Compound  Space group  Case  Theory  Result
SrCuO2  Cmcm  +1.2% shear strain between [010] and [001]  PET-OMat-S (machine-learned potential)  E(ε) − E(0) 0.454 meV/atom; shear stress τ 0.819 GPa
cubic RhNaCs2F6  Fm-3m  -  DFT-HSE06  calculated bandgap 4.20 eV
tetragonal WAg2Te4  I-42m  -  r2SCAN+rVV10  hole effective mass (harmonic mean over directions) 0.494 m0
orthorhombic PtRuW2  Cmmm  -  PBEsol+DMFT  highest long-lived on-site d-electron moment in the paramagnetic (PM) phase 0.039 μB; maximum equal-time d-shell moment 1.517 μB; QP mass enhancement 1.047